Simulation summary

monoclinic HfO₂ (P2₁/c), Ba_Hf-Zr_Hf complex, charge -1, spin 1/2, about C1 symmetry, nucleus: Hf with 7 O at 2.04 to 2.21 Å, 2.16 Å from the atom with the most spin; hybrid DFT (HSE06) (remark: this charge is never the stable one; the isotropic part lacks core polarization); ¹⁷⁷Hf HFC principal value Aii (lowest in magnitude) -8.82 MHz; hafnium-177 hyperfine interaction tensor eigenvalue with the middle absolute value -9.15 MHz; ¹⁷⁷Hf principal hyperfine coupling constant (largest in magnitude) -10.5 MHz